Simulation summary

* cubic BAs (F-43m), interstitial Ti: r²SCAN with HSE06 band edges (remark: a lower state may be missing; a charge may not be stable) zero-phonon transition energy for electron capture by the q = +2 defect 1.54 eV, structural relaxation energy after a defect of charge +2 captures an electron 0.08 eV, mean phonon energy of the q → q − 1 electron-capture transition with q = +2 57 meV, HR factor S, lower limit (e⁻ capture, charge state +2) 1.3, classical barrier for nonradiative electron capture in the +2 charge state 7.10 eV, FWHM at room temperature of the luminescence from electron capture by a centre of charge +2 0.17 eV
* SnF4(001), reaction Sn(acac)4* → Sn vacancy + Sn(acac)4(g) at a top Sn atom (originally bonded to 6 F), 1.65 nm² cell: ωB97M-V//r²SCAN+rVV10 (remark: not checked against measurements; a state is an ion pair, not a neutral adsorbed molecule; a state may be metastable; crowded by its periodic images) desorption energy of the volatile etch product 4.39 eV
* 4H-SiC, P_Si-C_i, 4H polytype, charge 0, spin 1/2, on the hexagonal site of Si, about Cs symmetry, nucleus: P with 4 C at 1.67 to 1.82 Å, part of the defect, 1.67 Å from the atom with the most spin: PBEsol on HSE06 geometries Voronoi atomic spin population ρ 0.039 electrons
* Si, B_i center, at the energy minimum of the migration path: DFT (PBEsol) (remark: the same calculation in r2SCAN missed its lab check) relaxation volume of the defect with charge -1, electron chemical potential at the VBM -1.1 Å³, relaxation volume in charge state -1 with the Fermi level at the conduction band minimum 1.9 Å³
* bare AlN(10-10), band of the Al-N stretch of N bonded to Al and two C (mixed with the motion of the slab's own bonds; one mode per cell) at the reacting site after the step SiMe3(NMe2) → SiMe3* + NMe2*, cell area 0.9 nm²: rev-vdW-DF2 (remark: the product may have lower forms) band position (harmonic approximation) 614 cm^-1
* the gas-phase dissociative electron attachment e⁻ + ICN → CI⁻ + N, parent molecule: cyanogen iodide: PBE0-D3(BJ)//ωB97X-D3(BJ) (remark: not checked against measurements) thermochemical threshold Eth(0 K) 6.42 eV
* an N vacancy near the interface of Si3N4 on Si(001), 3.7 Å into the amorphous Si3N4 from interface 1, at a site bonded to 3 Si: HSE06 hybrid DFT (remark: one site in one model) total spin moment in charge state -1 0.00 μB, d_min(Si–Si) across the vacancy, q = -1 2.37 angstrom
* amorphous SiO2 surface with an OH density of 4.1 nm⁻², reaction Mo(C6H6)2 → Mo(C6H6)* + C6H6, 1.45 nm² periodic slab, gas held at 10 Pa: transition-state theory on optB88-vdW//r²SCAN+rVV10 (remark: r2SCAN+rVV10 missed its lab check on sticking probabilities; a lower path may exist; a structure isn't fully relaxed; one patch of a glass that a learned potential made; the adsorbed product is no minimum; the products lie above the transition state; the slab has a lower form; with estimated vibrations) base-10 logarithm of the per-site net rate in s⁻¹ at 150 °C, assuming no competing reactions -21.1, base-10 logarithm of the per-site net rate in s⁻¹ at 250 °C, assuming no competing reactions -16.1, base-10 logarithm of the per-site net rate in s⁻¹ at 350 °C, assuming no competing reactions -13.1, base-10 logarithm of the per-site net rate in s⁻¹ at 450 °C, assuming no competing reactions -10.8
* GaN:Ge (P63mc, [Ge] = 2.7×10²¹ cm⁻³, 6.25% of N sites), r2SCAN cell size and shape kept as before doping, periodically spaced neutral dopants, local point group 3m: r2SCAN meta-GGA (remark: not checked against measurements) ⟨dNN⟩ around Ge 2.207 angstrom, shortest bond length around Ge 2.202 angstrom, longest Ge nearest-neighbor bond length 2.209 angstrom, displacement of the Ge atom from its ideal lattice site 0.14 angstrom, average nearest-neighbor distance of the replaced atom in the undoped crystal 1.948 angstrom
* reaction Rh(cod)* → Rh(cyclo[CH2CH2CHCHCH2CHCHCH])* + H* on Rh(111), cod: 1,5-cyclooctadiene: RPBE//rev-vdW-DF2 transition-state energy relative to the adsorbed reactant 1.36 eV
* an isolated pair of neutral Co and Cd atoms, lowest electronic state found, relative to the separate atoms: scalar-relativistic CCSD(T) (remark: not checked against measurements) potential energy of interaction with the atoms 1.6 Å apart 11.82 eV, potential energy of interaction with the atoms 1.8 Å apart 5.020 eV, potential energy of interaction with the atoms 2 Å apart 2.049 eV, potential energy of interaction with the atoms 2.2 Å apart 0.814 eV, potential energy of interaction with the atoms 2.4 Å apart 0.365 eV
* a-InZnO (In:Zn = 1:3), Zn atom (bonded to 4 O; 2.81 Å from the defect) at an O vacancy (charge +2; the missing O was bonded to 3 In and 1 Zn; nearest metals In at 2.0 Å, In at 2.2 Å, In at 2.6 Å, Zn at 2.8 Å and Zn at 2.9 Å): LAK on r²SCAN geometries (remark: such values missed their lab check; a learned potential made the glass; includes a lasting rearrangement of the glass) ⁶⁷Zn NMR quadrupolar coupling parameter C_Q 13.1 MHz